Within optB88-vdW//rev-vdW-DF2, the dissociation of adsorbed CH3OH into adsorbed CH3 and adsorbed OH on Mo(321) bearing 1.8 acetylacetonate ligands per nm² (1.67 nm² cell, acac: acetylacetonate) (remark: not checked against measurements; the layer has a lower arrangement that the search missed) is found to have a reaction energy with each species adsorbed separately of -2.22 eV.

the reaction Ru(tmm)(CO)3* + O* → Ru(CO)3* + CH2C(CH2)CH2O* on Ru(10-11) (tmm: trimethylenemethane) was studied in RPBE//rev-vdW-DF2 (remark: this method puts whole depositions too far uphill; a ligand is bound by another atom than usual), where its reaction energy with each species adsorbed separately equals 0.63 eV.

acac(ads) + NH3(ads) → Hacac(ads) + NH2(ads) on Rh(100) (Hacac: acetylacetone (enol), acac: acetylacetonate) was studied in RPBE//rev-vdW-DF2 (remark: not checked against measurements), where its reaction energy with each species adsorbed separately equals 0.02 eV.

Within RPBE//r2SCAN+rVV10, the reaction SiCl3* → SiCl2* + Cl* (decomposition of an adsorbed fragment; the group's Cl moves to a surface Ge atom that is bonded to its site, and its Si atom bonds to a surface Ge atom that is bonded to its site) at neighbouring atoms of two dimers in one row (Ge-SiCl3 and Ge-Cl) on otherwise adsorbate-free Ge(001)-(2×1) (surface cell area 2.56 nm²) (remark: not checked against measurements) is found to have a ΔE_rxn, product at the best site found of 0.02 eV.